Computed values

| Compound | Space group | Case | Functional | Result |
|---|---|---|---|---|
| tetragonal intermetallic TiPtCu2 | P4/mmm, tetragonal | - | DFT-r2SCAN | lowest zone-centre optic mode frequency (negative when imaginary) 108.3 cm-1 |
| rhombohedral BaO3Ti | - | at 8 GPa | PET-OMAD-S (machine-learned potential) | lowest zone-centre optic mode frequency (negative when imaginary) 84.79 cm-1 |
| monoclinic AgAl4Au4Sr2Zn | C2/m, monoclinic | - | DFT-r2SCAN | volume per atom 21.0 Å3/atom |
| hexagonal calcium tin oxide (CaSn3O4) | P-62c, hexagonal | - | r2SCAN+D3(BJ)-ATM | formation energy from the elements -1.80 eV atom⁻¹ |